optB88-vdW run on Sc5Ru4Rh (110) surface (P4/mmm, #123), 9.0 Å slab finished: density of states N(E) averaged over approximately EF ± 0.2 eV = 0.873 states/eV per atom